[RPBE//rev-vdW-DF2] *C2H5 → *CH3CH + *H over Rh(111) (remark: not checked against measurements): Δ_rE for separately adsorbed species = -0.21 eV
[HSE06] Cs7O in P-6m2, after r2SCAN structural relaxation: product of bulk resistivity and electron mean free path for current along a, with constant mean free path = 65.0 ×10⁻¹⁶ Ω m², ρ₀λ product along c (constant mean free path approximation) = 65.6 ×10⁻¹⁶ Ω m², ρ_0λ from the directionally averaged conductivity in the constant-mean-free-path approximation = 65.2 ×10⁻¹⁶ Ω m²
[r2SCAN + T-matrix and Boltzmann transport] C in Fd-3m, W on C's site, neutral, 2 unpaired electrons, 1e20 defects/cm³ (remark: this method missed its lab check; leaves out scattering by the defect's spin or reorientation): k_L (T = 200 K) = 443 W m⁻¹ K⁻¹, k_L (T = 400 K) = 397 W m⁻¹ K⁻¹, k_L (T = 600 K) = 372 W m⁻¹ K⁻¹
[ωB97X-D3(BJ)] the gas-phase reaction Si(OCH3)3(CH2CH2CH3) + Si(OH)2(OSiH3)2 → Si(OCH3)2(CH2CH2CH3)(OSi(OH)(OSiH3)2) + CH3OH, second reactant: a molecular model of a geminal silanol; surface modeled: silica: S(TS) − S(separated reactants) at 298 K and 1 bar on the singlet spin surface = -256.1 J/(mol K), zero-point energy correction to the activation enthalpy from separated reactants (singlet pathway) = 2.9 kJ mol⁻¹
[ωB97M-V//r2SCAN+rVV10] hydroxylated α-cristobalite SiO2(101) with 4.9 single silanols per nm², reaction O-AlMe2* + H2O → O-AlMe(OH)* + CH4 (co-reactant's ligand exchange; following O-H* + AlMe3 → O-AlMe2* + CH4; the grafted Al is bonded to one O and one OH of the surface), 1.63 nm² supercell (remark: r2SCAN+rVV10 missed its lab check on barriers): activation energy from the adsorbed state = 0.99 eV, relative energy of the transition state (zero = separated reactants) = 0.10 eV, activation energy of the reverse reaction starting from the adsorbed products = 1.23 eV
[PBE0-D3(BJ)] gaseous FeI2: electric dipole moment = 0.00 D, E_HOMO = -7.71 eV, calculated HOMO–LUMO gap = 4.07 eV, E_ZPVE = 3.6 kJ mol⁻¹, S° at T = 298 K = 325 J/(mol K), wavenumber of the strongest IR-active mode in the harmonic approximation = 347 cm-1
[LAK on r2SCAN geometries] non-crystalline In–Ga–Zn oxide with [In]:[Ga]:[Zn] = 1:2:1, O atom (bonded to 2 In and 1 Ga; to 2 In and 2 Ga without the defect; 3.34 Å from the defect) at an O vacancy (charge +2; the missing O was bonded to 1 In, 2 Ga and 1 Zn; nearest metals Ga at 2.4 Å, Zn at 2.5 Å, In at 2.5 Å, Ga at 2.8 Å and Ga at 3.6 Å) (remark: such values missed their lab check; a learned potential made the glass): ¹⁷O quadrupole coupling constant (C_Q) = -1.71 MHz
[PBEsol + harmonic transition-state theory on rescaled r2SCAN geometries and vibrations] additional O atom in a-W2N, average over simulation cells, without tunneling correction (remark: not checked against measurements; a cell of the glass isn't fully settled; one hop may have a higher saddle; for H in metallic glasses such barriers are mostly above the measured ones; a learned potential made the glass; may be off by several orders of magnitude): log10 of the diffusion coefficient in m²/s at 25 °C = -50.4, log10 of the diffusion coefficient in m²/s at 100 °C = -41.6, log10 of the diffusion coefficient in m²/s at 400 °C = -26.0
[ωB97M-V//r2SCAN+rVV10] glassy HfF4, ligand transfer F* + SiCl2(CH3)2 → Cl* + SiFCl(CH3)2, which hands Cl to a top Hf atom (originally bonded to 6 F), 1.39 nm² supercell (remark: not checked against measurements; one site of one small amorphous model): adsorption energy of the reactant in the initial state, negative when bound = -0.76 eV, ΔE_r from isolated reactants to desorbed products = -0.28 eV, energy of the adsorbed products relative to the separated reactants, before desorption = -1.06 eV, energy to desorb the gaseous product = 0.78 eV
[r2SCAN] InGaZnO4 in the amorphous phase, O atom (bonded to 2 Ga and 1 Zn; 3.13 Å from the defect) at an O vacancy holding one H (charge +1; as H on metal; the missing O was bonded to 1 Ga and 2 Zn; nearest metals Zn at 1.8 Å, Zn at 2.6 Å, Ga at 3.5 Å, Zn at 3.6 Å and Zn at 3.6 Å) (remark: such values missed their lab check; a learned potential made the glass; includes a lasting rearrangement of the glass; the sign means little, as η is near 1): ¹⁷O quadrupole coupling constant (C_Q) = 4.28 MHz, η_Q = 0.90
[PBE0-D4//rev-vdW-DF2] process 1/2 W2Cl10 (solid) → WCl5 (gas), hypothetical P-1 molecular crystal with the packing of its Mo counterpart, primitive cell with Z = 1 (remark: the same calculation in rev-vdW-DF2 missed its lab check on differences between like compounds; the crystal's electronic state is unsure): static sublimation energy without vibrational contributions = 103.7 kJ mol⁻¹, latent heat of sublimation at 298 K = 98.8 kJ mol⁻¹
[r2SCAN+rVV10//rev-vdW-DF2] reaction TiCpCl* → TiCl* + (Cp)* on Al-terminated Al3Ti(110) (remark: this method puts whole depositions too far uphill): Δ_rE for separately adsorbed species = 1.13 eV